Calculated properties

Calculations on C12H12Br3N2Sb (P-1) with r2SCAN+rVV10 yield a formation energy relative to the convex hull of 186 meV atom⁻¹, a cohesive energy per atom of 4.71 eV/atom, a ρ$_{calc}$ of 2.40 g/cm³ and an E$_{form}$ (SOC) of -0.125 eV/atom.
With r2SCAN+rVV10 shifted to the HSE06 gap, we obtain for KPdPSe4 (I4/mcm) a calculated absorption onset relative to the band gap of 0.78 eV, a photon energy hν at the 10 per micron onset of direct absorption of 2.93 eV, a direct-transition absorption coefficient α(589 nm) of 0.00 per μm and an ideal PCE at 0.5 μm absorber thickness (direct transitions only) of 6.1 %.
With DFT-r2SCAN, we obtain for Sc4MoAl3 (I4/mmm) an interband imaginary permittivity ε″ at 3 eV of 24 and an interband imaginary permittivity ε″ at 5 eV of 8.3.
Calculations on BaAu2Bi4 (P42/mnm) with r2SCAN+rVV10 yield a CIELAB lightness L* of 82, a CIE 1976 a* coordinate of -2, a b* of 3 and a CIELAB chroma of 3.